| crystal | case | method | remark | result |
|---|---|---|---|---|
| bare amorphous Al2O3 substrate | surface Al atom (bonded to 5 O; 2.4 Å below the adsorbate-free surface's top heavy atom) beside intact adsorbed MeOH, adsorbate coverage of 0.90 per nm² | r²SCAN ΔSCF on r²SCAN+rVV10 geometries | one small patch, and a learned potential made the glass; at best metastable, as a reacted form is lower | Al 2p3/2 CLS relative to the substrate component 0.28 eV; ΔBE_initial(Al 2p3/2) vs. substrate peak 0.14 eV; final-state contribution to the Al 2p3/2 core-level shift relative to the substrate peak 0.14 eV |
| bare AlN (10-10) substrate | surface Al atom (bonded to 3 N, and to N of the adsorbate; level with the adsorbate-free surface's top heavy atom) beside intact adsorbed Hf(NEtMe)4, adsorbate coverage of 0.59 per nm² | PBEsol ΔSCF on r²SCAN+rVV10 geometries | its lab check passed, but had no case like this; partly dissociated, with a bond stretched by over 18%; at best metastable, as a reacted form is lower | Al 2p3/2 CLS relative to the substrate component 0.46 eV |
| hexagonal La2O3(0001) hydroxylated to 10.0 OH groups/nm² | Al atom (in AlCl; bonded to Cl, and to 3 O of the surface) of the adsorbed product of the step O-H* + O-AlMeCl* → (O)2AlCl* + CH4 (earlier: AlMe2Cl monomer binds at O-H and loses Me as CH4), adsorbate coverage of 0.83 per nm² | r²SCAN ΔSCF on r²SCAN+rVV10 geometries | not checked against measurements; one of several forms of this termination; the surface is metastable, as it has a lower form; the product may have lower forms; a little less sure, as it converged slowly | ΔBE(Al 2p3/2) vs. Al bonded to 2 C and Cl in AlMe2Cl(g) -3.75 eV; ΔBE_final(Al 2p3/2) vs. gas-phase AlMe2Cl, Al with 2 C and Cl neighbours -1.25 eV |
| TiN(111), with a full layer of NH in the places of the next N | Al atom (bonded to O and 2 C, and to N of the surface) of intact adsorbed AlMe2(OiPr), coverage 1.08 per nm² | r²SCAN ΔSCF on r²SCAN+rVV10 geometries | not checked against measurements; an idealized termination; the hole is probably overscreened in this small cell | core-level Al 2p3/2 binding-energy shift (relative to Al bonded to O and 2 C in gaseous AlMe2(OiPr), after adding the adsorbate-free surface's work function) -3.87 eV; final-state (screening) part of the Al 2p3/2 shift (relative to Al bonded to O and 2 C in gaseous AlMe2(OiPr), after adding the adsorbate-free surface's work function) -1.91 eV |